1. 2H-molybdenum disulphide, Be-on-Mo substitution (Be_Mo), each chemical potential set to the energy per atom of the pure element: rev-vdW-DF2 with HSE06 band edges (remark: not checked against measurements) formation energy with Fermi level in mid gap 4.23 eV, most stable charge with Fermi level in mid gap -1 e
2. HfZrO4 (space group P-1), interstitial Cu, an ordered alloy, with the pure elements as reservoirs: rev-vdW-DF2 with HSE06 band edges (remark: a lower state may be missing; not checked against measurements) formation energy with Fermi level in mid gap 2.25 eV, most stable charge with Fermi level in mid gap 1 e
3. hafnium silicate (space group I4₁/amd, no. 141), H-on-O substitution (H_O), each chemical potential set to the energy per atom of the pure element: rev-vdW-DF2 with HSE06 band edges (remark: not checked against measurements) formation energy with Fermi level in mid gap 4.95 eV, most stable charge with Fermi level in mid gap 1 e
4. YAG garnet, B interstitial (Bᵢ), each chemical potential set to the energy per atom of the pure element: rev-vdW-DF2 with HSE06 band edges (remark: a lower state may be missing; an unsure finite-size correction; not checked against measurements) formation energy with Fermi level in mid gap 1.42 eV, most stable charge with Fermi level in mid gap 3 e
5. In₄AsP₃ (space group P4̄3m, no. 215), Cl-on-P substitution (Cl_P), atomically ordered alloy, each species in equilibrium with its pure elemental phase: r2SCAN+rVV10 with HSE06 band edges (remark: not checked against measurements) formation energy with Fermi level in mid gap -0.54 eV, most stable charge with Fermi level in mid gap 2 e
6. zinc-blende aluminum antimonide, Na-on-Al substitution (Na_Al), each chemical potential set to the energy per atom of the pure element: r2SCAN+rVV10 with HSE06 band edges (remark: not checked against measurements) formation energy with Fermi level in mid gap 1.55 eV, most stable charge with Fermi level in mid gap -1 e
7. 4H-silicon carbide, B interstitial (Bᵢ), each chemical potential set to the energy per atom of the pure element: r2SCAN with HSE06 band edges (remark: a lower state may be missing; not checked against measurements) formation energy with Fermi level in mid gap 5.39 eV, most stable charge with Fermi level in mid gap 1 e
8. 2H-tungsten diselenide, B-on-Se substitution (B_Se), each chemical potential set to the energy per atom of the pure element: rev-vdW-DF2 with HSE06 band edges (remark: not checked against measurements) formation energy with Fermi level in mid gap 3.03 eV, most stable charge with Fermi level in mid gap -1 e
9. baddeleyite-type hafnia, N interstitial (Nᵢ), under the most favourable growth conditions for the dopant, Δμ_N = -1.03 eV relative to the elemental phase: r2SCAN with HSE06 band edges (remark: a lower state may be missing; not checked against measurements) formation energy with Fermi level in mid gap 5.46 eV
10. hexagonal molybdenum disilicide, N-on-Si substitution (N_Si), each chemical potential set to the energy per atom of the pure element: rev-vdW-DF2 with HSE06 band edges (remark: an unsure finite-size correction; not checked against measurements) formation energy with Fermi level in mid gap 1.81 eV, most stable charge with Fermi level in mid gap -5 e
11. boron nitride (space group F4̄3m, no. 216), Ge-on-B substitution (Ge_B), each chemical potential set to the energy per atom of the pure element: HSE06 hybrid DFT (remark: not checked against measurements) formation energy with Fermi level in mid gap 6.17 eV, most stable charge with Fermi level in mid gap 1 e, formation energy with Fermi level at valence band top (charge +1) 3.27 eV
12. anatase (titanium dioxide), As-on-Ti substitution (As_Ti), each chemical potential set to the energy per atom of the pure element: r2SCAN with HSE06 band edges (remark: not checked against measurements) formation energy with Fermi level in mid gap 5.68 eV, most stable charge with Fermi level in mid gap 1 e
13. tantalum(V) nitride (space group Cmcm, no. 63), Li interstitial (Liᵢ), each chemical potential set to the energy per atom of the pure element: HSE06 hybrid DFT (remark: a lower state may be missing; not checked against measurements) formation energy with Fermi level in mid gap -2.05 eV, most stable charge with Fermi level in mid gap 1 e, formation energy with Fermi level at valence band top (charge +1) -3.18 eV
14. diamond cubic Si (space group Fd-3m), interstitial Li, with the pure elements as reservoirs: rev-vdW-DF2 with HSE06 band edges (remark: a lower state may be missing; not checked against measurements) formation energy with Fermi level in mid gap 0.01 eV, most stable charge with Fermi level in mid gap 1 e
15. ferroelectric lithium tantalate (space group R3c, no. 161), Ru-on-Li substitution (Ru_Li), each chemical potential set to the energy per atom of the pure element: HSE06 hybrid DFT (remark: a hybrid suits this metal reservoir poorly; not checked against measurements) formation energy with Fermi level in mid gap 2.87 eV, most stable charge with Fermi level in mid gap 2 e, formation energy with Fermi level at valence band top (charge +4) -6.89 eV, formation energy with Fermi level at valence band top (charge +3) -5.10 eV, formation energy with Fermi level at valence band top (charge +2) -2.62 eV, formation energy with Fermi level at valence band top (charge +1) 0.43 eV
16. diamond-cubic Ge (space group Fd-3m), Fe on Ge's site, with the pure elements as reservoirs: rev-vdW-DF2 with HSE06 band edges (remark: an unsure finite-size correction; not checked against measurements) formation energy with Fermi level in mid gap 1.73 eV, most stable charge with Fermi level in mid gap -1 e
17. hexagonal cadmium sulphide, C-on-S substitution (C_S), each chemical potential set to the energy per atom of the pure element: r2SCAN+rVV10 with HSE06 band edges (remark: not checked against measurements) formation energy with Fermi level in mid gap 6.55 eV, most stable charge with Fermi level in mid gap 0.00 e
18. cubic STO, Li-on-Sr substitution (Li_Sr), each chemical potential set to the energy per atom of the pure element: rev-vdW-DF2 with HSE06 band edges (remark: not checked against measurements) formation energy with Fermi level in mid gap 4.00 eV, most stable charge with Fermi level in mid gap -1 e
19. cassiterite (tin dioxide), Nb-on-Sn substitution (Nb_Sn), each chemical potential set to the energy per atom of the pure element: r2SCAN with HSE06 band edges (remark: not checked against measurements) formation energy with Fermi level in mid gap -4.46 eV, most stable charge with Fermi level in mid gap 1 e
20. zinc-blende gallium arsenide (space group F4̄3m, no. 216), Ti interstitial (Tiᵢ), each chemical potential set to the energy per atom of the pure element: r2SCAN with HSE06 band edges (remark: a lower state may be missing; not checked against measurements) formation energy with Fermi level in mid gap 1.46 eV, most stable charge with Fermi level in mid gap 1 e
21. zinc telluride (space group F4̄3m, no. 216), F-on-Te substitution (F_Te), each chemical potential set to the energy per atom of the pure element: HSE06 hybrid DFT (remark: not checked against measurements) formation energy with Fermi level in mid gap -1.01 eV, most stable charge with Fermi level in mid gap 1 e, formation energy with Fermi level at valence band top (charge +1) -2.18 eV, formation energy with Fermi level at valence band top (charge -1) 0.60 eV
22. zinc-blende indium phosphide, Ge-on-In substitution (Ge_In), each chemical potential set to the energy per atom of the pure element: r2SCAN+rVV10 with HSE06 band edges (remark: not checked against measurements) formation energy with Fermi level in mid gap 0.81 eV, most stable charge with Fermi level in mid gap 1 e
23. alpha-Al2O3 (space group R-3c), Sn on Al's site, with the pure elements as reservoirs: HSE06 hybrid DFT (remark: not checked against measurements) formation energy with Fermi level in mid gap 5.98 eV, most stable charge with Fermi level in mid gap 1 e, formation energy with Fermi level at valence band top (charge +1) 1.92 eV, formation energy with Fermi level at valence band top (charge -1) 13.56 eV
24. c-indium(III) oxide, Cl-on-O substitution (Cl_O), each chemical potential set to the energy per atom of the pure element: rev-vdW-DF2 with HSE06 band edges (remark: not converged with the cell's size; not checked against measurements) formation energy with Fermi level in mid gap 1.35 eV, most stable charge with Fermi level in mid gap 1 e
25. GaAl7N8 (space group Cm), Ru on Al's site, an ordered alloy, on the 4b site with 4 N neighbours at a mean 1.89 Å, with the pure elements as reservoirs: HSE06 hybrid DFT (remark: a hybrid suits this metal reservoir poorly; not checked against measurements) formation energy with Fermi level in mid gap 6.26 eV, most stable charge with Fermi level in mid gap 1 e, formation energy with Fermi level at valence band top (charge +2) 2.86 eV, formation energy with Fermi level at valence band top (charge +1) 3.64 eV, formation energy with Fermi level at valence band top (charge 0) 6.36 eV, formation energy with Fermi level at valence band top (charge -1) 9.75 eV
26. hexagonal La2O3 (space group P-3m1), W on La's site, with the pure elements as reservoirs: r2SCAN with HSE06 band edges (remark: not checked against measurements) formation energy with Fermi level in mid gap 4.08 eV, most stable charge with Fermi level in mid gap 3 e
27. ScAl₇N₈ (space group Cm, no. 8), Sb-on-Al substitution (Sb_Al), alloy with ordered site occupancy, 2a crystallographic site with 4 adjacent nitrogen atoms, 1.91 Å away on average, μ_i set to the energy per atom of each pure element: r2SCAN with HSE06 band edges (remark: not checked against measurements) formation energy with Fermi level in mid gap 5.90 eV, most stable charge with Fermi level in mid gap 2 e
28. cristobalite-like germanium diselenide (space group I4̄2d, no. 122), Fe-on-Ge substitution (Fe_Ge), each chemical potential set to the energy per atom of the pure element: HSE06 hybrid DFT (remark: a hybrid suits this metal reservoir poorly; not checked against measurements) formation energy with Fermi level in mid gap 0.15 eV, most stable charge with Fermi level in mid gap -1 e, formation energy with Fermi level at valence band top (charge 0) 0.95 eV, formation energy with Fermi level at valence band top (charge -1) 1.39 eV, formation energy with Fermi level at valence band top (charge -2) 3.14 eV
29. CuAu-ordered GaAlAs2 (space group P-4m2), Pb on Ga's site, an ordered alloy, with the pure elements as reservoirs: r2SCAN with HSE06 band edges (remark: not checked against measurements) formation energy with Fermi level in mid gap 1.67 eV, most stable charge with Fermi level in mid gap 1 e
30. monoclinic arsenic tritelluride, H-on-Te substitution (H_Te), 4i site, CN = 3 (As), d_avg = 2.80 Å, each μ equal to that of the pure element: HSE06 hybrid DFT (remark: a lower state may be missing; not checked against measurements) formation energy with Fermi level in mid gap 0.55 eV, most stable charge with Fermi level in mid gap 1 e, formation energy with Fermi level at valence band top (charge +1) 0.17 eV, formation energy with Fermi level at valence band top (charge -1) 1.49 eV
31. tetragonal zirconium dioxide, F-on-O substitution (F_O), each chemical potential set to the energy per atom of the pure element: rev-vdW-DF2 with HSE06 band edges (remark: not checked against measurements) formation energy with Fermi level in mid gap -0.99 eV, most stable charge with Fermi level in mid gap 1 e
32. zinc-blende GeSi, Sb-on-Si substitution (Sb_Si), each chemical potential set to the energy per atom of the pure element: rev-vdW-DF2 with HSE06 band edges (remark: not checked against measurements) formation energy with Fermi level in mid gap 0.87 eV, most stable charge with Fermi level in mid gap 1 e